Ga substituting for Zr adjacent to C substituting for O in monoclinic zirconium oxide (charge +3, on the O site with 3 Zr at 2.05 to 2.16 Å, atom: C with 2 O at 1.28 Å and 1 Ga at 1.92 Å, part of the defect) was studied in HSE06 ΔSCF on r²SCAN geometries (remark: such values missed their lab check), where its core-level C 1s binding-energy shift (relative to interstitial C at charge +4) equals -3.21 eV.

A Si dangling bond (backed by three Si, a centre of the Pb family) with N in place of the Si near the interface of Si(001) surface covered with Si2N2O (z = 0.9 Å into Si, with z = 0 at interface 1) was studied in HISS (remark: one site in one model; the same calculation in HSE06 missed its lab check), where its transition level above valence band of Si (0/-1) equals 0.78 eV.